## orthorhombic PNF$_{2}$ [Cmc2$_{1}$, no. 36], n-type carriers
r²SCAN + spin-orbit coupling results
thermoelectric power (TEP) at 900 K with doping of 1e+18 per cubic centimetre: -646 μV/K
thermoelectric power (TEP) at 900 K with doping of 1e+19 per cubic centimetre: -450 μV/K
thermoelectric power (TEP) at 900 K with doping of 1e+20 per cubic centimetre: -272 μV/K
thermoelectric power (TEP) at 900 K with doping of 1e+21 per cubic centimetre: -156 μV/K